Simulation summary

ZrSnSe4 (I-4), (001) in-plane biaxial strain of +2% by r2SCAN meta-GGA → atomic volume 34 Å^3/atom
Ni3PtTi4Si4 (Pm), (001) in-plane biaxial strain of -2.4% by r²SCAN+rVV10 → calculated bandgap energy 0.0 eV
bixbyite In2O3 (Ia-3) by MACE-MPA-0 (machine-learned potential) → formation enthalpy -1.7 eV/atom [experimental value: formation enthalpy = -925.79 kJ/mol (cubic, 298.15 K)]
MnSnBi (Fmmm), -2.25% biaxial strain in the (010) plane, other dimensions held by DFT-LDA → magnetic moment 0.9 μB/atom
ordered Sn0.5Ge0.5Se, freestanding sheet, isotropic in-plane strain of +3% by DFT-LDA → strain energy E_s 12.91 meV per atom, mean in-plane 2D stress (positive = tensile) 3.007 N/m
Cu5Ni (P-3m1) by r2SCAN meta-GGA → calculated bandgap energy 0.0 eV
AgP2 (P21/c) by HSE03 → calculated lowest direct bandgap 1.187 eV
TaVSi2 (Pmmm), under 20 GPa pressure by DFT-LDA → lattice parameter a 3.261 Å, b-axis length 3.708 Å, c lattice constant 4.194 Å, density ρ 9.432 g cm⁻³, average nearest-neighbor distance 2.469 Å, minimum distance from V to its nearest neighbors 2.469 Å